Task: estimate the DFT-PBEsol result for the (11-20) surface plane of AlB4As5 (No. 160) (7.0 Å film).
Answer: surface energy per unit area 1.07 J/m2

Task: estimate the DFT-r2SCAN result for Y3Sc3FeSb2 (No. 38).
Answer: N(E) within ~0.4 eV of E_F 0.902 states/eV per atom

Q: What does DFT-PBE give for a two-dimensional crystal of TaWS4 (No. 8) (2 layers)?
A: The N(E) within ~0.2 eV of E_F is 0.295 states/eV per atom.

Task: estimate the PET-OMat-S (machine-learned potential) result for GaSb (gallium antimonide).
Answer: mean atomic volume 30.0 Å³ per atom

Q: What does DFT (LDA) give for SnSi5 (No. 8)?
A: The mean atomic volume is 22.0 Å³ per atom.

Task: estimate the DFT-PBE result for the (10-10) surface plane of hexagonal-diamond germanium (No. 194) (3.5 Å film, hydrogen-capped) (remark: doubtful: it includes the strain energy of another functional's geometry).
Answer: surface energy γ relative to the bulk crystal and gas-phase H2 0.287 J/m2

Q: What does r²SCAN+D3(BJ) give for a two-dimensional crystal of WSeS (tungsten sulfoselenide) (No. 12) (2 layers)?
A: The E_vac − E_CBM is 3.76 eV.

Task: estimate the DFT-r2SCAN result for the (100) surface plane of TaVO5 (No. 31) (9.4 Å film).
Answer: surface energy per unit area 0.73 J/m2

Task: estimate the vdW-DF-cx result for a neutral P vacancy defect (v(P)) (site 3 of 3) in GaAlPAs (No. 25) (24-atom cell, from the pure elements) (remark: doubtful: it includes the strain energy of another functional's geometry).
Answer: ΔE_f 3.28 eV

Task: estimate the DFT-PBE result for InAlO3 (No. 8).
Answer: ΔE_f -2.10 eV atom⁻¹

Task: estimate the DFT-PBE result for the (111) surface of W (Pm-3n) (4.0 Å film).
Answer: N(E) within ~0.2 eV of E_F 1.484 states/eV per atom

Q: What does DFT (LDA) give for L12 MnNi3 (No. 221) (remark: doubtful)?
A: The average Fermi velocity is 2.421 10⁵ m/s.